Simulation summary

With DFT-HSE06, we obtain for In on the Zr site (In_Zr) in baddeleyite (zirconia) (remark: the host may rearrange around In_Zr(+1); shallow levels aren't counted) a maximum stable defect charge q of 1 e. With r2SCAN+rVV10, we obtain for the (10-14) surface of Bi2Te3-type In2Te3 (R-3m) (ending in Te over In, Te, Te and In) an electron work function of 5.47 eV. With DFT-r2SCAN, we obtain for the (011) surface of Hf3TiN2 (hafnium titanium nitride) (#38) (top layer half a layer of N, then Hf and, on the other side, top layer half a layer of N, then Hf, Hf, N and Ti) a mean surface energy γ of 2.57 J/m² and an average isotropic surface stress (positive = tensile) of 0.9 N/m. Calculations on the (311) surface of Sc2Ir5SiB2 (#127) (top layer half a layer of Ir, then B) with DFT-r2SCAN yield an electron work function of 4.51 eV. Calculations on Pa3IBr7 (#156) with r2SCAN+rVV10 yield a single-layer total magnetization of 5 μB per formula unit, an overall nucleus-to-nucleus thickness of the 2D sheet of 4.32 angstrom, a strain ε of the layer when freed from the bulk of 0.0 %, a repeat distance per layer in the bulk of 7.02 angstrom and a minimum interatomic separation between neighbouring layers of 3.84 angstrom. Calculations on SrNi4O8 (strontium nickel oxide) (#166) with r2SCAN+U yield a hull distance of 38 meV atom⁻¹ and a density ρ of 4.50 g/cc. With r2SCAN+rVV10 with HSE06 band edges, we obtain for F on the Se site (F_Se) in AgInP2Se6 (#163) (in the growth regime where the defect forms most readily) a charge-state +1 formation energy (EF at the VB maximum) of 0.31 eV and a charge-state -1 formation energy (EF at the VB maximum) of 1.91 eV. Calculations on interstitial H in Ag2ZnSnTe4 (I-4) with DFT-HSE06 yield an E(1+/1-) - E_VBM of 0.72 eV and an E_CBM - E(1+/1-) of 0.16 eV. Calculations on the (001) surface of MnAu2 (I4/mmm) (ending in Au over Mn) with DFT-r2SCAN yield a local magnetic moment of the topmost Mn atoms of 4.27 Bohr magnetons. With r2SCAN+rVV10 with HSE06 band edges, we obtain for a Sb monovacancy (V_Sb) in Ca2AuSb (calcium gold antimonide) (#225) an E(1+/0) - E_VBM of 0.07 eV and an E_CBM - E(1+/0) of 0.29 eV. Calculations on C on Si's site in 24R-SiC (R3m) (site 3a at 0 0 0.29, in the growth that favours it most) with r2SCAN with HSE06 band edges yield a defect formation energy E^f for a mid-gap Fermi level of 3.40 eV. With r2SCAN with HSE06 band edges, we obtain for Mg on Ge's site in zinc-blende GeSi (F-43m) (in the growth that favours it most) a defect formation energy E^f for a mid-gap Fermi level of 2.90 eV. Calculations on a Bi-on-Se antisite (Bi_Se) in LaBi3Se6 (lanthanum bismuth selenide) (#11) (at (0.57, 0.25, 0.4), Wyckoff 2e, for the growth condition that minimizes the defect's E_f) with r2SCAN+rVV10 with HSE06 band edges (remark: further charges may be stable) yield a defect formation energy E^f for a mid-gap Fermi level of 0.88 eV. Calculations on Sn on the Ge site (Sn_Ge) in Ge5Si11 (#1) (1a site at x = 0.49, y = 0.43, z = 0.69, growth conditions giving the lowest defect formation energy) with r2SCAN with HSE06 band edges yield a charge-state 0 formation energy (EF at the VB maximum) of 0.44 eV. Calculations on a H interstitial defect (H_i) in Ba2In5P5 (barium indium phosphide) (#62) with r2SCAN+rVV10 with HSE06 band edges (remark: further charges may be stable) yield an E(1+/1-) - E_VBM of 0.11 eV and an E_CBM - E(1+/1-) of 0.75 eV. Calculations on a F-on-Bi antisite (F_Bi) in Ca2BiF (calcium bismuth fluoride) (#14) with r2SCAN+rVV10 with HSE06 band edges (remark: further charges may be stable) yield a PL FWHM (300 K, electron capture, initial charge +2) of 0.34 eV.